Relaxed structures from a DFT study of O on As's site near the interface of Al2O3 on As-terminated In0.5Ga0.5As(001)

They can include metastable forms and reference structures, such as a clean host or a free molecule. Learned potentials proposed many of the starting structures, and made any amorphous part.

A periodic cell (Al58As55Ga24H4In24O82, charge -1), relaxed in r2SCAN:
247
Lattice="11.849 0 0 0 11.7451 0 -0.5169 -0.4714 31.2563" pbc="T T T"
As 7.938 2.078 0.247
As 4.123 4.697 0.226
As 0.948 0.789 0.257
As 8.123 7.753 0.276
As 10.667 4.841 0.426
H 5.23 5.724 0.42
As 0.695 6.499 0.541
As 3.458 9.352 0.647
As 9.618 9.708 0.661
In 5.773 8.736 1.609
Ga 2.641 11.467 1.639
In -0.027 2.795 1.65
In 5.712 2.938 1.727
Ga 8.54 0.014 1.776
Ga 9.017 5.95 1.877
In 11.713 8.623 1.923
Ga 2.629 5.684 1.979
As 4.075 1.314 3.051
As 10.102 1.391 3.149
As 7.392 4.431 3.122
As 4.161 7.199 3.239
As 7.262 10.19 3.231
As 1.399 4.148 3.442
As 1.401 10.148 3.355
As 10.153 7.292 3.533
Ga 8.712 2.863 4.597
In 5.658 -0.054 4.657
In 5.714 5.719 4.722
In 11.595 11.627 4.75
Ga 2.811 2.667 4.798
Ga 2.782 8.638 4.769
Ga 8.689 8.768 4.792
In 11.753 5.781 4.943
As 7.311 1.409 6.074
As 4.134 4.234 6.195
As 10.067 4.228 6.187
As 7.345 7.202 6.152
As 4.196 10.124 6.16
As 1.479 1.144 6.304
As 10.043 10.18 6.253
As 1.379 7.402 6.406
Ga 8.669 -0.041 7.582
In 11.698 2.736 7.63
Ga 2.764 5.762 7.628
Ga 8.724 5.753 7.628
In 5.814 8.683 7.636
In 5.753 2.8 7.653
Ga 2.912 11.348 7.867
In -0.099 9.109 8.069
As 4.202 7.18 9.039
As 4.196 1.3 9.139
As 10.061 1.315 9.088
As 1.417 4.269 9.079
As 7.343 4.291 9.1
As 10.078 7.242 9.073
O 2.194 10.085 9.067
As 7.372 10.195 9.098
In 11.678 11.203 10.125
Ga 2.934 8.86 10.292
Ga 2.74 2.742 10.528
Ga 8.759 2.836 10.513
In 11.654 5.756 10.537
In 5.833 -0.101 10.635
In 5.697 5.709 10.581
Ga 8.708 8.68 10.575
As 1.284 1.164 11.763
As 1.448 7.325 11.836
As 7.415 1.448 12.043
As 4.09 4.217 12.033
As 10.111 4.226 12.029
As 7.298 7.199 12.008
As 4.233 10.083 11.984
As 10.097 10.178 12.012
Ga 2.76 -0.156 13.227
Ga 2.659 5.748 13.37
Ga 8.672 5.701 13.391
In -0.161 8.652 13.433
Ga 8.796 -0.02 13.464
In -0.143 2.672 13.457
In 5.782 2.853 13.546
In 5.756 8.621 13.584
As 4.109 1.242 14.741
As 9.99 7.147 14.831
As 1.442 10.24 14.79
As 3.999 7.106 14.912
As 7.423 10.271 14.865
As 1.376 4.223 15.003
As 7.327 4.418 15.048
As 10.157 1.332 15.127
In 5.608 -0.21 16.319
Ga 8.801 8.78 16.283
Ga 2.854 8.852 16.253
Ga 2.769 2.546 16.352
Ga 8.714 2.917 16.438
In 11.532 5.743 16.403
In 5.523 5.722 16.557
In -0.069 11.491 16.592
As 0.76 7.933 17.462
As 6.588 7.974 17.499
H 8.403 0.308 17.716
As 7.309 1.361 17.732
As 4.538 3.52 17.733
As 2.121 0.616 17.771
As 10.66 9.438 17.907
As 4.676 9.605 17.856
As 9.992 4.517 18.229
H 1.083 7.626 18.913
Al 3.001 3.961 19.426
O 9.608 -0.239 19.735
Al -0.174 3.76 19.85
O 1.402 4.675 19.75
O 6.883 5.897 19.818
Al 6.92 7.846 19.893
O -0.009 1.972 19.965
Al 8.64 5.712 19.962
Al 1.569 1.069 20.07
Al 7.46 1.75 20.156
O 6.942 9.616 20.185
O 4.509 0.365 20.322
O 8.774 7.489 20.398
Al 10.397 1.059 20.491
O 9.125 2.339 20.517
Al 8.33 10.675 20.506
O 3.82 5.17 20.552
Al 5.618 10.826 20.597
O 2.739 2.515 20.66
O 6.103 2.804 20.7
Al 4.498 1.982 20.752
O 7.121 0.176 20.925
Al 5.477 5.75 20.866
Al 2.13 5.852 21.034
O 5.456 7.517 21.079
O 1.142 -0.106 21.279
O 2.636 7.529 21.405
O 11.142 3.877 21.583
O 8.741 4.966 21.6
O 0.386 6.403 21.595
Al 9.846 8.254 21.653
O -0.305 8.906 21.842
O 9.128 9.881 21.875
Al 9.334 3.33 22.011
Al 4.15 8.323 22.004
O 4.739 10.042 22.007
O 10.497 0.747 22.274
O 6.24 5.137 22.4
Al 1.083 7.865 22.385
Al 0.655 10.415 22.367
O 4.418 2.667 22.494
Al 6.183 3.336 22.456
O 1.987 4.774 22.495
Al 0.184 4.999 22.621
O 7.799 2.562 22.653
Al 2.711 3.204 22.721
Al 7.926 5.907 22.916
O 9.291 7.171 22.986
O 1.934 9.41 23.033
Al 9.738 10.863 23.212
Al 11.415 1.851 23.332
O 1.241 2.43 23.3
Al 4.798 10.984 23.571
O 5.893 0.753 23.746
O 10.105 3.008 23.672
O 4.109 7.725 23.713
O 11.412 10.739 23.818
O 8.475 0.031 24.013
Al 7.473 1.489 24.019
O 3.536 0.52 24.112
O 1.241 7.305 24.083
O 7.094 7.07 24.223
O 6.116 3.158 24.311
O 11.445 5.178 24.311
Al 4.636 1.95 24.431
O 8.315 4.862 24.384
O 6.138 10.014 24.367
O 9.061 9.444 24.525
O 3.224 3.303 24.609
Al 8.816 7.721 24.624
Al 2.586 8.573 24.561
Al 5.398 7.188 24.782
O 3.771 9.974 24.846
Al 9.961 4.299 24.9
O -0.027 1.403 25.01
Al 7.72 10.451 24.959
Al 6.683 4.627 25.112
Al 1.53 2.396 25.204
O 5.12 5.482 25.266
Al 0.824 6.087 25.313
Al -0.129 -0.284 25.401
Al 3.024 -0.292 25.669
O 7.895 1.666 25.814
Al 3.605 4.616 25.807
O 2.482 5.902 25.935
O 1.358 10.744 25.94
O 9.575 6.97 25.962
Al 5.323 9.85 25.989
O 0.979 3.69 26.235
O 2.461 1.307 26.278
O 4.941 1.976 26.259
O 5.33 8.091 26.315
O 2.244 8.439 26.321
O 9.86 3.457 26.448
O 10.322 0.038 26.486
Al 9.526 1.665 26.607
O 7.116 10.25 26.595
Al 6.554 2.328 26.776
O 6.821 4.092 26.76
O 0.304 6.714 26.889
O 4.419 11.113 26.877
Al 10.596 7.54 27.253
O 11.151 9.245 27.271
Al 1.145 9.554 27.347
Al 3.498 2.037 27.54
O 3.51 3.857 27.452
Al 2.142 6.977 27.479
Al 1.103 3.661 27.975
Al 10.63 10.819 27.998
Al 5.206 7.616 28.052
O 3.835 6.522 28.249
Al 9.693 3.705 28.309
Al 7.696 10.011 28.262
O 9.378 1.93 28.374
O 6.896 2.019 28.439
Al 6.758 4.848 28.358
O 6.591 6.583 28.431
O 8.42 8.457 28.373
O 0.468 11.128 28.388
O 1.852 2.132 28.613
Al 4.75 11.215 28.647
O 11.354 4.094 28.689
O 1.678 5.294 28.704
O 1.777 8.443 28.663
O 9.05 11.113 28.721
O 8.467 4.911 28.768
O 10.359 6.747 28.848
O 4.701 9.156 28.781
O 4.455 1.337 28.901
Al 3.616 4.888 28.987
O 6.546 11.163 29.01
Al 8.451 6.86 29.12
Al 7.997 0.801 29.223
O 5.421 4.098 29.221
O 2.975 11.036 29.184
Al 1.553 0.463 29.367
Al -0.09 5.708 29.402
Al 3.059 9.274 29.596
Al 5.666 2.354 29.72
H 9.527 9.444 30.488

A periodic cell (Al58As55Ga24H4In24O82, charge +1), relaxed in HSE06:
247
Lattice="11.849 0 0 0 11.7451 0 -0.5169 -0.4714 31.2563" pbc="T T T"
As 0.916 0.787 0.24
As 7.915 2.088 0.25
As 4.129 4.74 0.219
As 8.089 7.764 0.287
As 10.636 4.873 0.407
H 5.23 5.771 0.417
As 0.646 6.533 0.493
As 3.443 9.364 0.652
As 9.544 9.724 0.68
In 11.795 2.812 1.581
In 5.774 8.752 1.568
Ga 2.632 11.496 1.604
In 5.69 2.966 1.684
Ga 8.457 0.03 1.774
Ga 2.6 5.753 1.902
Ga 8.989 5.964 1.874
In 11.672 8.649 1.864
As 4.075 1.337 3.027
As 10.042 1.437 3.089
As 7.353 4.445 3.111
As 4.17 7.22 3.191
As 1.375 4.196 3.341
As 1.368 10.159 3.302
As 7.181 10.212 3.265
As 10.121 7.337 3.512
Ga 8.653 2.87 4.57
In 11.545 11.673 4.615
In 5.554 -0.06 4.706
Ga 2.818 2.765 4.674
In 5.698 5.747 4.698
Ga 2.794 8.666 4.674
In 11.703 5.758 4.832
Ga 8.628 8.784 4.775
As 1.353 1.335 6.097
As 7.272 1.391 6.074
As 9.994 4.294 6.141
As 4.145 4.236 6.173
As 7.25 7.271 6.176
As 3.989 10.178 6.239
As 10.032 10.245 6.187
As 1.454 7.295 6.261
In 11.631 2.83 7.55
Ga 8.639 -0.045 7.569
In 5.691 2.751 7.649
Ga 2.754 5.696 7.624
Ga 8.691 5.827 7.595
In 5.695 8.769 7.648
In -0.071 8.943 7.664
Ga 2.431 11.521 7.689
O 1.071 10.553 8.658
As 10.065 1.343 9.018
As 4.04 1.214 9.073
As 1.4 4.237 9.069
As 7.341 4.276 9.062
As 4.17 7.15 9.061
As 10.147 7.309 9.057
As 7.354 10.189 9.075
In -0.068 11.545 10.257
Ga 2.801 2.776 10.525
Ga 8.729 2.805 10.507
In 11.622 5.689 10.498
Ga 8.727 8.704 10.54
In 5.753 -0.135 10.55
In 5.756 5.688 10.587
Ga 3.08 8.239 10.907
As 1.4 1.275 11.888
As 10.211 10.157 11.906
As 7.376 1.375 11.989
As 4.157 4.199 12.05
As 10.096 4.19 12.018
As 7.341 7.212 11.991
As 4.239 10.042 12.017
As 1.34 7.05 12.087
Ga 2.791 -0.189 13.306
Ga 8.841 -0.047 13.398
Ga 8.681 5.682 13.393
In -0.158 2.705 13.524
Ga 2.713 5.563 13.543
In -0.179 8.658 13.507
In 5.83 2.806 13.555
In 5.817 8.593 13.63
As 4.161 1.219 14.768
As 9.996 7.118 14.848
As 1.443 10.221 14.812
As 7.484 10.258 14.845
As 4.04 7.081 14.924
As 7.339 4.397 15.044
As 10.146 1.308 15.116
As 1.372 4.15 15.12
In 5.678 -0.219 16.33
Ga 2.88 8.835 16.257
Ga 8.812 8.752 16.299
Ga 2.8 2.474 16.415
Ga 8.723 2.912 16.464
In 11.541 5.75 16.46
In -0.069 -0.251 16.602
In 5.544 5.698 16.578
As 0.772 7.945 17.459
As 6.609 7.961 17.491
H 8.451 0.314 17.74
As 4.574 3.502 17.736
As 2.146 0.521 17.775
As 7.338 1.347 17.763
As 4.706 9.59 17.811
As 10.674 9.438 17.893
As 10.004 4.498 18.235
H 1.096 7.65 18.909
Al 3.027 3.946 19.44
O 9.629 -0.244 19.733
O 1.425 4.66 19.749
O 6.889 5.908 19.82
O 0.009 1.957 19.947
Al -0.146 3.743 19.865
Al 6.929 7.851 19.902
Al 8.643 5.717 19.973
Al 1.579 1.043 20.067
Al 7.472 1.745 20.205
O 6.954 9.626 20.177
O 4.553 0.34 20.314
O 8.787 7.491 20.392
Al 10.415 1.052 20.499
O 9.142 2.336 20.517
O 3.837 5.166 20.549
Al 8.356 10.672 20.508
O 2.767 2.475 20.599
O 6.094 2.782 20.712
Al 5.663 10.83 20.661
Al 4.5 1.946 20.776
Al 5.486 5.757 20.873
O 7.157 0.166 20.963
Al 2.147 5.839 21.041
O 5.462 7.524 21.08
O 1.134 -0.125 21.273
O 2.649 7.518 21.409
O 11.162 3.864 21.587
O 8.754 4.961 21.598
O 0.407 6.384 21.598
Al 9.847 8.247 21.664
O -0.302 8.883 21.846
O 9.144 9.877 21.874
Al 9.346 3.324 22.012
Al 4.154 8.322 22.016
O 4.754 10.038 22.03
O 10.509 0.75 22.277
O 6.25 5.129 22.396
Al 1.094 7.851 22.386
Al 0.647 10.4 22.365
O 4.407 2.658 22.499
Al 6.181 3.329 22.461
O 2.005 4.766 22.499
O 7.8 2.555 22.641
Al 0.204 4.986 22.631
Al 2.729 3.218 22.794
Al 7.931 5.891 22.92
O 9.27 7.17 22.985
O 1.934 9.399 23.028
Al 9.732 10.848 23.227
Al 11.424 1.85 23.332
O 1.25 2.436 23.317
Al 4.796 10.98 23.595
O 5.898 0.753 23.748
O 10.112 3.006 23.668
O 4.11 7.727 23.721
O 11.408 10.73 23.819
O 8.475 0.027 24.02
Al 7.479 1.488 24.016
O 3.547 0.517 24.129
O 1.244 7.298 24.086
O 7.087 7.041 24.242
O 6.12 3.159 24.311
O -0.393 5.171 24.318
Al 4.647 1.94 24.447
O 8.322 4.854 24.384
O 6.131 10.015 24.386
O 9.041 9.441 24.518
O 3.233 3.303 24.627
Al 8.801 7.719 24.622
Al 2.582 8.571 24.56
Al 5.392 7.186 24.794
Al 9.968 4.291 24.896
O 3.764 9.97 24.857
O -0.023 1.396 25.005
Al 7.712 10.456 24.968
Al 6.681 4.641 25.102
Al 1.524 2.385 25.221
O 5.11 5.481 25.267
Al 0.82 6.095 25.325
Al -0.13 -0.287 25.4
Al 3.023 -0.296 25.68
O 7.899 1.671 25.809
Al 3.601 4.618 25.82
O 2.474 5.901 25.948
O 1.355 10.746 25.947
O 9.576 6.991 25.958
Al 5.319 9.847 26.003
O 0.987 3.678 26.248
O 2.464 1.303 26.287
O 4.945 1.977 26.266
O 5.328 8.09 26.326
O 2.223 8.437 26.315
O 9.863 3.455 26.446
O 10.33 0.05 26.491
Al 9.524 1.669 26.608
O 7.111 10.254 26.603
Al 6.559 2.343 26.761
O 6.817 4.106 26.752
O 0.299 6.707 26.915
O 4.414 11.108 26.886
Al 10.591 7.553 27.245
O 11.146 9.253 27.273
Al 1.137 9.555 27.346
Al 3.5 2.039 27.539
O 3.514 3.857 27.458
Al 2.151 6.989 27.474
Al 1.105 3.655 27.984
Al 10.631 10.828 27.997
Al 5.207 7.619 28.06
Al 9.689 3.715 28.299
O 3.833 6.528 28.256
Al 7.69 10.025 28.267
O 9.372 1.941 28.374
O 6.899 2.033 28.426
Al 6.752 4.846 28.354
O 6.587 6.581 28.442
O 8.393 8.472 28.403
O 0.468 11.122 28.395
O 1.855 2.131 28.621
Al 4.751 11.223 28.649
O 11.35 4.106 28.684
O 1.683 5.285 28.712
O 1.785 8.45 28.658
O 9.05 11.123 28.721
O 8.46 4.915 28.764
O 10.335 6.76 28.832
O 4.707 9.158 28.795
O 4.453 1.34 28.9
Al 3.611 4.893 28.979
O 6.548 11.182 29.016
Al 8.433 6.863 29.102
Al 7.993 0.813 29.205
O 5.419 4.1 29.227
O 2.983 11.043 29.202
Al -0.089 5.737 29.335
Al 1.556 0.462 29.357
Al 3.063 9.28 29.591
Al 5.667 2.356 29.693
H 9.401 9.507 30.504

A periodic cell (Al58As55Ga24H4In24O82, charge -1), relaxed in HSE06:
247
Lattice="11.849 0 0 0 11.7451 0 -0.5169 -0.4714 31.2563" pbc="T T T"
As 0.924 0.802 0.244
As 7.926 2.097 0.24
As 4.145 4.751 0.215
As 8.111 7.782 0.288
As 10.671 4.88 0.415
H 5.259 5.771 0.391
As 0.669 6.561 0.507
As 3.46 9.364 0.654
As 9.573 9.737 0.69
In 11.812 2.816 1.63
In 5.787 8.775 1.617
Ga 2.622 11.484 1.624
In 5.707 2.965 1.709
Ga 8.486 0.041 1.809
Ga 2.631 5.788 1.912
Ga 9.017 5.978 1.878
In 11.683 8.658 1.921
As 4.089 1.323 3.016
As 10.085 1.407 3.134
As 7.385 4.45 3.107
As 4.194 7.241 3.221
As 1.397 4.246 3.343
As 1.373 10.178 3.347
As 7.229 10.22 3.291
As 10.118 7.346 3.539
Ga 2.837 2.784 4.639
Ga 8.684 2.865 4.584
In 5.577 -0.061 4.721
In 5.743 5.762 4.714
Ga 2.805 8.686 4.728
In 11.49 11.581 4.756
In 11.723 5.801 4.881
Ga 8.723 8.858 4.884
As 1.354 1.397 6.033
As 7.324 1.366 6.074
As 4.209 4.191 6.137
As 10.014 4.303 6.149
As 7.282 7.292 6.184
As 1.492 7.301 6.308
As 4.011 10.213 6.274
As 10.215 10.047 6.418
Ga 8.711 11.605 7.518
In 5.773 2.757 7.649
In 11.658 2.846 7.571
Ga 2.848 5.68 7.571
Ga 8.723 5.847 7.615
Ga 2.496 -0.032 7.662
In 5.676 8.721 7.687
In 0.654 8.754 8.435
O 1.108 10.899 8.635
As 10.037 1.355 8.99
As 10.192 7.324 9.035
As 4.101 1.293 9.084
As 1.412 4.286 9.067
As 7.367 4.292 9.077
As 4.179 7.091 9.089
As 7.343 10.187 9.077
In -0.065 -0.08 10.267
Ga 2.525 8.363 10.433
Ga 2.801 2.823 10.519
Ga 8.701 2.771 10.497
In 11.562 5.672 10.544
Ga 8.75 8.697 10.505
In 5.756 5.694 10.587
In 5.679 11.533 10.57
As 4.036 9.915 11.839
As 1.416 1.324 11.918
As 10.235 10.166 11.885
As 7.342 1.322 11.973
As 10.052 4.138 12.04
As 7.345 7.219 11.98
As 4.166 4.208 12.072
As 1.349 6.974 12.105
Ga 2.8 11.505 13.238
Ga 8.822 -0.09 13.371
Ga 8.657 5.673 13.383
In -0.166 2.706 13.544
In 5.812 2.765 13.536
In -0.169 8.609 13.454
In 5.683 8.6 13.481
Ga 2.686 5.543 13.557
As 4.138 1.176 14.757
As 9.985 7.101 14.837
As 1.429 10.205 14.791
As 7.421 10.199 14.775
As 4.016 7.072 14.932
As 7.313 4.372 15.038
As 10.129 1.276 15.106
As 1.374 4.119 15.165
Ga 8.771 8.73 16.252
Ga 2.856 8.828 16.256
In 5.675 11.481 16.287
Ga 2.784 2.417 16.423
Ga 8.707 2.881 16.428
In 11.531 5.74 16.449
In 5.531 5.683 16.562
In -0.081 11.467 16.58
As 0.737 7.944 17.465
As 6.588 7.948 17.497
H 8.443 0.291 17.731
As 7.328 1.32 17.738
As 2.127 0.484 17.805
As 4.557 3.465 17.762
As 4.696 9.587 17.828
As 10.625 9.427 17.867
As 9.988 4.493 18.238
H 1.043 7.649 18.921
Al 3.007 3.948 19.438
O 9.616 -0.244 19.745
O 1.41 4.662 19.754
O 6.886 5.9 19.83
Al -0.166 3.747 19.86
Al 6.923 7.843 19.895
O -0.001 1.959 19.962
Al 8.642 5.709 19.97
Al 1.567 1.04 20.082
Al 7.472 1.733 20.165
O 6.947 9.614 20.187
O 4.531 0.356 20.32
O 8.78 7.485 20.399
Al 10.406 1.051 20.503
O 9.133 2.33 20.523
O 3.827 5.168 20.549
Al 8.34 10.669 20.507
Al 5.634 10.824 20.617
Al 4.51 1.977 20.732
O 2.744 2.494 20.659
O 6.119 2.789 20.703
O 7.135 0.164 20.938
Al 5.48 5.751 20.873
Al 2.137 5.842 21.039
O 5.456 7.516 21.084
O 1.12 -0.118 21.297
O 2.64 7.522 21.409
O 11.153 3.863 21.589
O 8.75 4.958 21.602
O 0.4 6.384 21.603
Al 9.836 8.249 21.663
O -0.311 8.883 21.852
O 9.134 9.879 21.878
Al 9.34 3.321 22.015
Al 4.149 8.321 22.01
O 4.741 10.04 22.015
O 10.497 0.746 22.284
O 6.247 5.126 22.399
Al 1.086 7.851 22.387
Al 0.635 10.398 22.377
O 4.426 2.661 22.482
Al 6.188 3.323 22.455
O 2.003 4.762 22.493
Al 0.203 4.979 22.629
O 7.804 2.556 22.658
Al 2.723 3.192 22.716
Al 7.927 5.89 22.918
O 9.264 7.171 22.986
O 1.924 9.399 23.032
Al 9.726 10.855 23.226
Al 11.424 1.849 23.326
O 1.245 2.438 23.295
Al 4.793 10.983 23.58
O 10.114 3.004 23.671
O 4.105 7.729 23.717
O 5.894 0.751 23.757
O 11.398 10.727 23.829
O 8.466 0.027 24.024
Al 7.471 1.49 24.026
O 3.541 0.52 24.116
O 1.243 7.297 24.083
O 7.081 7.038 24.243
O 6.12 3.158 24.31
O -0.397 5.172 24.314
Al 4.639 1.948 24.436
O 8.322 4.855 24.384
O 6.124 10.01 24.375
O 9.033 9.439 24.518
O 3.228 3.298 24.603
Al 8.796 7.716 24.624
Al 2.578 8.572 24.56
Al 5.384 7.182 24.79
O 3.76 9.974 24.848
Al 9.967 4.289 24.897
O -0.006 1.395 24.994
Al 7.702 10.451 24.961
Al 6.677 4.641 25.098
Al 1.539 2.394 25.197
O 5.104 5.477 25.259
Al 0.82 6.092 25.319
Al -0.128 -0.279 25.403
Al 3.023 -0.29 25.672
O 7.894 1.674 25.815
Al 3.591 4.611 25.805
O 2.476 5.904 25.94
O 1.357 10.748 25.943
O 9.574 6.991 25.957
Al 5.312 9.847 25.995
O 0.993 3.686 26.229
O 2.466 1.309 26.275
O 4.939 1.988 26.259
O 5.321 8.089 26.318
O 2.225 8.44 26.314
O 9.861 3.457 26.449
O 10.333 0.063 26.491
Al 9.515 1.675 26.619
O 7.104 10.248 26.596
O 6.818 4.112 26.748
Al 6.551 2.349 26.763
O 0.298 6.719 26.895
O 4.415 11.115 26.874
Al 10.59 7.554 27.247
O 11.146 9.258 27.27
Al 1.14 9.559 27.347
Al 3.494 2.043 27.538
O 3.502 3.862 27.451
Al 2.141 6.986 27.477
Al 1.11 3.668 27.969
Al 10.63 10.832 27.997
Al 5.2 7.621 28.057
O 3.83 6.529 28.249
Al 9.69 3.718 28.312
Al 6.755 4.858 28.35
Al 7.689 10.024 28.261
O 9.372 1.946 28.381
O 6.895 2.028 28.422
O 6.585 6.591 28.438
O 8.405 8.473 28.385
O 0.468 11.128 28.388
O 1.852 2.136 28.607
Al 4.748 11.226 28.642
O 11.355 4.107 28.674
O 1.676 5.299 28.699
O 1.784 8.455 28.656
O 9.045 11.128 28.707
O 8.461 4.921 28.762
O 10.341 6.759 28.832
O 4.701 9.163 28.78
O 4.454 1.345 28.894
Al 3.613 4.896 28.981
O 6.543 11.175 29.007
Al 8.44 6.875 29.122
Al 7.987 0.812 29.216
O 5.421 4.102 29.206
O 2.979 11.047 29.187
Al 1.553 0.469 29.364
Al -0.099 5.726 29.374
Al 3.061 9.285 29.597
Al 5.67 2.362 29.702
H 9.451 9.517 30.517

A periodic cell (Al58As55Ga24H4In24O82, charge -1), relaxed in HSE06:
247
Lattice="11.849 0 0 0 11.7451 0 -0.5169 -0.4714 31.2563" pbc="T T T"
As 7.945 2.083 0.245
As 4.141 4.712 0.222
As 0.943 0.786 0.256
As 8.124 7.758 0.289
As 10.669 4.837 0.419
H 5.24 5.745 0.414
As 0.683 6.494 0.536
As 3.448 9.338 0.648
As 9.615 9.699 0.669
In -0.023 2.796 1.646
In 5.769 8.744 1.605
Ga 2.645 11.468 1.631
In 5.707 2.941 1.719
Ga 8.544 0.016 1.775
Ga 9.019 5.944 1.875
In 11.714 8.619 1.917
Ga 2.63 5.691 1.966
As 4.081 1.316 3.044
As 10.11 1.393 3.145
As 7.388 4.426 3.115
As 4.165 7.204 3.23
As 7.257 10.193 3.224
As 1.399 10.147 3.345
As 1.396 4.155 3.432
As 10.159 7.289 3.526
Ga 8.714 2.863 4.593
In 5.659 -0.051 4.652
In 5.714 5.72 4.711
In 11.601 11.627 4.744
Ga 2.809 2.669 4.791
Ga 2.78 8.639 4.765
Ga 8.686 8.767 4.782
In 11.755 5.784 4.939
As 7.305 1.412 6.069
As 7.341 7.2 6.144
As 4.137 4.239 6.185
As 10.074 4.23 6.183
As 4.201 10.126 6.154
As 10.04 10.186 6.24
As 1.479 1.143 6.3
As 1.371 7.408 6.405
Ga 8.664 -0.038 7.577
In 11.702 2.737 7.624
In 5.751 2.807 7.645
Ga 2.763 5.766 7.624
Ga 8.723 5.752 7.624
In 5.814 8.683 7.627
Ga 2.921 11.348 7.869
In -0.13 9.108 8.062
As 4.209 7.18 9.036
As 4.205 1.308 9.135
As 10.062 1.321 9.08
As 1.414 4.271 9.076
As 7.337 4.293 9.097
As 10.074 7.239 9.076
O 2.225 10.094 9.071
As 7.368 10.194 9.093
In 11.655 11.203 10.123
Ga 2.945 8.868 10.288
Ga 2.74 2.745 10.527
Ga 8.757 2.838 10.512
In 11.659 5.761 10.536
In 5.836 -0.097 10.63
In 5.697 5.71 10.58
Ga 8.703 8.68 10.577
As 1.277 1.163 11.759
As 1.45 7.329 11.836
As 7.41 1.449 12.044
As 4.094 4.22 12.035
As 10.117 4.231 12.026
As 7.291 7.2 12.011
As 4.245 10.089 11.987
As 10.096 10.176 12.016
Ga 2.763 -0.15 13.224
Ga 8.671 5.7 13.39
Ga 2.661 5.753 13.372
In -0.157 8.654 13.433
Ga 8.794 -0.019 13.468
In -0.143 2.676 13.453
In 5.781 2.853 13.546
In 5.757 8.624 13.586
As 4.109 1.25 14.748
As 9.993 7.151 14.829
As 1.445 10.242 14.787
As 4.005 7.114 14.918
As 7.413 10.273 14.87
As 1.368 4.229 15.002
As 7.322 4.419 15.05
As 10.162 1.339 15.126
In 5.606 -0.201 16.323
Ga 8.803 8.785 16.277
Ga 2.854 8.859 16.258
Ga 2.764 2.56 16.354
Ga 8.717 2.924 16.443
In 11.53 5.752 16.404
In -0.059 -0.244 16.579
In 5.52 5.725 16.557
As 0.745 7.949 17.448
As 6.581 7.979 17.499
H 8.41 0.312 17.716
As 7.312 1.362 17.733
As 4.548 3.519 17.734
As 2.131 0.613 17.767
As 10.663 9.457 17.888
As 4.687 9.609 17.853
As 10.001 4.517 18.231
H 1.067 7.642 18.898
Al 3.008 3.953 19.435
O 9.6 -0.234 19.741
O 1.411 4.665 19.76
O 6.888 5.902 19.826
Al -0.167 3.753 19.859
Al 6.919 7.845 19.895
O -0.01 1.965 19.968
Al 8.644 5.716 19.969
Al 1.565 1.055 20.07
Al 7.462 1.742 20.159
O 6.943 9.613 20.193
O 4.508 0.354 20.33
O 8.779 7.49 20.4
Al 10.395 1.057 20.499
O 9.124 2.338 20.522
Al 8.328 10.676 20.509
O 3.827 5.165 20.558
Al 5.618 10.819 20.602
O 2.748 2.505 20.669
O 6.102 2.791 20.707
Al 4.502 1.967 20.762
O 7.117 0.17 20.923
Al 5.482 5.749 20.87
Al 2.138 5.841 21.044
O 5.456 7.513 21.085
O 1.125 -0.119 21.275
O 2.64 7.522 21.41
O 11.149 3.869 21.59
O 8.748 4.963 21.603
O 0.399 6.388 21.604
Al 9.834 8.255 21.662
O -0.312 8.888 21.849
O 9.132 9.886 21.876
Al 9.338 3.326 22.014
Al 4.15 8.319 22.009
O 4.74 10.037 22.014
O 10.497 0.748 22.28
O 6.247 5.127 22.4
Al 1.085 7.855 22.385
Al 0.64 10.404 22.364
O 4.424 2.658 22.5
Al 6.187 3.326 22.46
O 1.998 4.765 22.501
Al 0.199 4.984 22.629
O 7.802 2.558 22.658
Al 2.719 3.194 22.718
Al 7.927 5.894 22.92
O 9.266 7.174 22.988
O 1.924 9.404 23.029
Al 9.729 10.861 23.221
Al 11.422 1.851 23.326
O 1.246 2.432 23.297
Al 4.796 10.981 23.578
O 10.112 3.005 23.671
O 4.106 7.727 23.717
O 5.895 0.75 23.757
O 11.403 10.733 23.821
O 8.469 0.028 24.024
Al 7.472 1.49 24.027
O 3.543 0.516 24.118
O 1.243 7.301 24.082
O 7.084 7.04 24.245
O 6.122 3.156 24.315
O -0.397 5.173 24.317
Al 4.639 1.946 24.437
O 8.322 4.857 24.387
O 6.128 10.011 24.376
O 9.04 9.439 24.519
O 3.226 3.296 24.609
Al 8.801 7.717 24.628
Al 2.579 8.573 24.557
Al 5.385 7.179 24.79
O 3.764 9.971 24.848
Al 9.967 4.289 24.899
O -0.011 1.396 24.995
Al 7.708 10.45 24.961
Al 6.68 4.638 25.104
Al 1.539 2.39 25.2
O 5.105 5.474 25.263
Al 0.821 6.097 25.317
Al -0.126 -0.282 25.399
Al 3.026 -0.295 25.672
O 7.895 1.669 25.818
Al 3.592 4.608 25.808
O 2.474 5.899 25.94
O 1.357 10.744 25.942
O 9.577 6.99 25.964
Al 5.317 9.842 25.994
O 0.992 3.676 26.236
O 2.467 1.303 26.278
O 4.941 1.981 26.262
O 5.322 8.085 26.319
O 2.229 8.437 26.313
O 9.862 3.453 26.45
O 10.336 0.056 26.491
Al 9.519 1.67 26.616
O 7.11 10.239 26.596
Al 6.553 2.343 26.769
O 6.819 4.106 26.754
O 0.301 6.717 26.895
O 4.418 11.108 26.877
Al 10.593 7.547 27.257
O 11.149 9.252 27.276
Al 1.141 9.554 27.346
Al 3.498 2.036 27.54
O 3.506 3.855 27.454
Al 2.142 6.982 27.475
Al 1.111 3.656 27.974
Al 10.636 10.828 27.998
Al 5.201 7.613 28.057
Al 9.693 3.71 28.313
O 3.829 6.522 28.251
Al 7.697 10.013 28.261
O 9.374 1.937 28.378
O 6.897 2.024 28.43
Al 6.757 4.852 28.356
O 6.586 6.585 28.441
O 8.415 8.461 28.386
O 0.473 11.124 28.391
O 1.858 2.127 28.614
Al 4.753 11.218 28.643
O 11.357 4.094 28.681
O 1.678 5.287 28.707
O 1.787 8.449 28.654
O 9.05 11.118 28.709
O 8.464 4.915 28.765
O 10.355 6.747 28.845
O 4.705 9.155 28.783
O 4.459 1.337 28.897
Al 3.611 4.888 28.984
O 6.549 11.166 29.006
Al 8.448 6.864 29.126
Al 7.992 0.803 29.216
O 5.422 4.097 29.216
O 2.985 11.039 29.192
Al 1.559 0.46 29.369
Al -0.091 5.706 29.392
Al 3.064 9.276 29.595
Al 5.67 2.355 29.71
H 9.508 9.444 30.495
